crystal  symmetry  system  functional  result
HgZn2Te3  Cm, monoclinic  antimony substitutional on tellurium (site 1 of 6), site fraction 1/18  HSE06 hybrid DFT  computed largest eigenvalue gap in the neighborhood of the Fermi level 1.002 eV; computed energy separation between the highest filled and lowest empty states 0.000 eV
MnFeSn4(100)  I422, tetragonal  9.7 Å thin film  DFT (PBEsol)  workfunction 4.36 eV